DFT results

crystal & symmetry & case & functional & remark & result \\
\hline
hole-induced peroxide defect (self-trapped holes, net charge +2) in amorphous InGaZnO$_4$ generated by melt quenching at 270 K/ps & - & mean across valence-band-edge sites & HSE06 (relaxed in HSE06) & a learned potential made the glass; not checked against measurements, and a related check on crystals missed; the sites that gave a value needn't be typical & transition level ε(+1/+2) measured down from the CBM 1.66 eV; transition level ε(+1/+2) measured from the VBM 0.92 eV \\
Mn substituting for Al at the Σ5 (310)[001] symmetric tilt grain boundary in CsCl-type RuAl & - & 3.55 solute atoms per nm² & LDA + Landauer transport & the same calculation in r2SCAN missed its lab check on pure metals' clean boundaries; what a magnetic solute adds depends strongly on the functional; may not be converged & additional specific resistance due to the solute -0.020 fΩ m²; resistance-area product 2.20 fΩ m²; R̄ 74.3 %; areal Landauer conductance 0.3380 ×10¹⁵ S/m² \\
bare (110) face of molybdenum & - & reaction Mo(NMe2)4 → C8H23MoN4* + H* (by C-H scission; Mo(NMe2)4 = tetrakis(dimethylamido)molybdenum) at a full inhibitor layer of acetic acid (bound by AcOH → C2H3O* + O* + ½ H2; 3.9 per nm²), simulation cell cross-section 1.54 nm² & rev-vdW-DF2//r2SCAN+rVV10 & not checked against measurements; an unconfirmed saddle & ΔE$_{TS}$ (vs. separated reactants) 0.21 eV; TS energy on the inhibited surface relative to that on the uninhibited surface, each at its best site 3.75 eV \\
elementary step SiHF$_3$* + * → SiF$_3$* + H* on tetragonal MoSi$_2$(112) with Si termination & - & - & rev-vdW-DF2 & not checked against measurements & reaction energy with each species adsorbed separately -1.00 eV \\
amorphous indium-zinc oxide (5:1 In:Zn) & - & In atom (bonded to 6 O at 2.12 to 2.26 Å), quenched, defect-free, sample ID 1 & r2SCAN & such values missed their lab check, which had only other elements; a learned potential made the glass & ¹¹⁵In C_Q 149 MHz; η (EFG) 0.78 \\
diamond-cubic Ge & Fd-3m & vacancy of Ge, at the measured lattice, charge -3, spin 1/2, about C1 symmetry, nucleus: Ge with 4 Ge at 2.46 to 2.53 Å, 2.53 Å from the atom with the most spin & PBEsol on HSE06 geometries & probably depends on the cell's size; sensitive to the k-mesh & site spin magnetisation (Voronoi-cell integration) 0.046 electrons \\
gas-phase reaction SnH3Et → SnH3 + Et & - & - & a collision-limit estimate on CCSD(T)//PBE0-D3(BJ) & not checked against measurements & log10 of an upper bound on the high-pressure rate constant in s⁻¹ at 200 °C -11.2; log10 of an upper bound on the high-pressure rate constant in s⁻¹ at 300 °C -5.9; log10 of an upper bound on the high-pressure rate constant in s⁻¹ at 400 °C -2.3 \\
diamond cubic Si & Fd-3m & Nb on Si's site, net spin 1 μB at charge 0 and 2 μB at charge -1 & r2SCAN & such barriers missed their lab check, and real ones can be far lower & classical barrier to electron trapping by the defect in charge state 0, from configuration-coordinate curves 1.07 eV; Marcus activation energy for electron capture by the defect in charge state 0 1.10 eV; Marcus barrier for hole capture in charge state -1 1.07 eV \\
N_O in amorphous In-Ga-Zn-O (In:Ga:Zn = 4:2:3) & - & at an O site with original In–O bond lengths of 2.05, 2.10 and 2.11 Å & HISS & a learned potential made the glass; not checked against measurements, and a related check on crystals missed; a single hole may be bound too weakly; one site in one model & effective correlation energy U 1.50 eV \\
coherent epitaxial Os film on Ag(110) & - & coverage of 1 monolayer & r2SCAN+rVV10 & - & Φ 4.67 eV; closest film–substrate contact to Ag, first film layer 2.75 Å; q$_{Bader}$ per atom (first layer) -0.03 e; absolute Hirshfeld spin moment per atom of the top layer 2.41 μ_B; ε$_d$ − E$_F$ (top layer) -1.10 eV \\
wurtzite ZnO with Ca on 16.7% of the cation sites & - & stress-free, one quasi-random Zn40Ca8O48 cell & r2SCAN & not checked against measurements & cell length a 3.327 Å; lattice constant c 5.237 Å \\
amorphous In-Ga-Zn oxide (In:Ga:Zn = 1:1:4) & - & O atom (bonded to 2 Ga and 1 Zn; 2.73 Å from the defect) at an O vacancy holding two H (charge 0; as two H on metals; the missing O was bonded to 2 Ga and 1 Zn; nearest metals Zn at 1.9 Å, Ga at 1.9 Å, Ga at 2.1 Å, Ga at 3.0 Å and Ga at 3.1 Å) & HSE06 on r2SCAN geometries & such values missed their lab check; a learned potential made the glass; includes a lasting rearrangement of the glass & ¹⁷O quadrupole coupling C_Q (eQV_zz/h) 5.69 MHz \\
dissociative electron attachment to gas-phase TaF$_4$Cl yielding Cl⁻ and TaF$_4$ & - & - & B2GP-PLYP-D3(BJ)//ωB97X-D3(BJ) & not checked against measurements & 0 K thermochemical limit for the reaction 0.80 eV \\
lutetium silicide (LuSi) & Cmcm & Va$_\text{Lu}$ center & r2SCAN & not checked against measurements & migration volume along a 5.9 Å³; effective attempt frequency ν* from the Vineyard formula, a direction 8.9 THz; absolute value of the saddle-point imaginary phonon frequency for diffusion along a 2.0 THz \\
gas-phase reaction TeH(NiPr2) → Te + HNiPr2 & - & - & r2SCAN-D4//PBE0-D3(BJ) & not checked against measurements; the products need a change of spin & Δ‡H at 298 K (one step) 119.1 kJ/mol \\
coincidence interface of W(110) with N-terminated TiN(111) & - & surface cell ratio 14:13, misorientation 0.8°, ε1 = 0.8% and ε2 = -2.2% in TiN & r2SCAN & an idealized interface & minimum W-N separation across the interface 2.06 Å; minimum W-Ti separation across the interface 2.92 Å \\